Computed values

* In₅P₃As₂ (R3m), (112̄0) facet, 6.4 Å slab: DFT (PBE) mean nearest-neighbour (NN) spacing 2.592 Å, extent of the slab's atomic coordinates along the surface normal 4.925 Å, shortest nearest-neighbor distance 2.540 Å
* NiPd₃ (C2/c), (001) facet, 6.6 Å slab: DFT (PBEsol) mean nearest-neighbour (NN) spacing 2.583 Å, extent of the slab's atomic coordinates along the surface normal 4.531 Å, shortest nearest-neighbor distance 2.520 Å
* Ti₃Hf₂N₅ (Immm), (001) facet, 7.6 Å slab: DFT (PBEsol) mean nearest-neighbour (NN) spacing 2.098 Å, extent of the slab's atomic coordinates along the surface normal 5.896 Å, shortest nearest-neighbor distance 2.062 Å
* CrB-type SrSi (Cmcm), (001) surface, 8.1 Å film: DFT (PBE) mean nearest-neighbour (NN) spacing 2.826 Å, extent of the slab's atomic coordinates along the surface normal 6.598 Å, shortest nearest-neighbor distance 2.387 Å
* FeSi-type CrSi, (001) facet, 6.8 Å slab: DFT (PBEsol) (remark: doubtful) mean nearest-neighbour (NN) spacing 2.301 Å, extent of the slab's atomic coordinates along the surface normal 5.394 Å, shortest nearest-neighbor distance 2.187 Å
* TaMoCN (P3m1), (11-20) surface, 5.9 Å film: DFT (PBE) mean nearest-neighbour (NN) spacing 2.073 Å, extent of the slab's atomic coordinates along the surface normal 4.189 Å, shortest nearest-neighbor distance 2.024 Å
* Heusler FeRu₂Si, (110) facet, 4.2 Å slab: DFT (PBE) mean nearest-neighbour (NN) spacing 2.484 Å, extent of the slab's atomic coordinates along the surface normal 2.297 Å, shortest nearest-neighbor distance 2.469 Å
* Y₂C electride, (112̄0) facet, 9.0 Å slab: DFT (PBE) mean nearest-neighbour (NN) spacing 2.342 Å, extent of the slab's atomic coordinates along the surface normal 7.141 Å, shortest nearest-neighbor distance 2.288 Å
* cinnabar HgTe, (101̄0) facet, 10.9 Å slab: DFT (PBE) mean nearest-neighbour (NN) spacing 2.758 Å, extent of the slab's atomic coordinates along the surface normal 10.43 Å, shortest nearest-neighbor distance 2.720 Å
* AgCrSe2 (R3m), (11-20) surface, 7.5 Å film: DFT (PBE) mean nearest-neighbour (NN) spacing 2.478 Å, extent of the slab's atomic coordinates along the surface normal 5.995 Å, shortest nearest-neighbor distance 2.413 Å
* MoW (Imma), (010) facet, 4.4 Å slab: DFT (PBEsol) mean nearest-neighbour (NN) spacing 2.566 Å, extent of the slab's atomic coordinates along the surface normal 2.065 Å, shortest nearest-neighbor distance 2.566 Å
* Ga₃AsSb₂ (Imm2), (010) facet, 6.4 Å slab: DFT (PBE) mean nearest-neighbour (NN) spacing 2.576 Å, extent of the slab's atomic coordinates along the surface normal 4.820 Å, shortest nearest-neighbor distance 2.513 Å
* CoFe₄ (C2/m), (100) facet, 5.7 Å slab: DFT (PBEsol) mean nearest-neighbour (NN) spacing 2.369 Å, extent of the slab's atomic coordinates along the surface normal 4.451 Å, shortest nearest-neighbor distance 2.330 Å
* TiK₂F₆ (P3̄m1), (101̄0) facet, 4.9 Å slab: r2SCAN meta-GGA mean nearest-neighbour (NN) spacing 2.060 Å, extent of the slab's atomic coordinates along the surface normal 3.026 Å, shortest nearest-neighbor distance 1.858 Å
* orthorhombic CrB, (001) facet, 4.3 Å slab: DFT (PBEsol) mean nearest-neighbour (NN) spacing 1.923 Å, extent of the slab's atomic coordinates along the surface normal 2.897 Å, shortest nearest-neighbor distance 1.745 Å
* NiCo₂Mo₂ (I4/mmm), (110) facet, 7.4 Å slab: DFT (PBEsol) mean nearest-neighbour (NN) spacing 2.408 Å, extent of the slab's atomic coordinates along the surface normal 5.543 Å, shortest nearest-neighbor distance 2.357 Å